First-principles data

At the r2SCAN+U+rVV10 level, Mg7MnO6(AsO4)2 [P3] shows a modulus of rigidity (G) of 67 GPa and a Young's modulus E of 170 GPa.
According to DFT (PBEsol), InGeTe2 [P4/mmm, No. 123] has a crystallographic density D_x of 6.69 g/cm3, an energy relative to competing phases of 33 meV per atom and a N(E_F) of 0.53 per eV per atom.